Calculated properties

We ran PET-OMat-S (machine-learned potential) on a neutral H interstitial defect in HfZr4C2N3 (Cm) (30-atom host supercell, chemical potentials taken from the elemental phases) and found that its E_form is 1.12 eV. When the (0 0 1) facet of rutile VO2 (4.1 Å thick) is calculated with PET-OMAD-S (machine-learned potential), the surface energy γ is 1.66 J/m².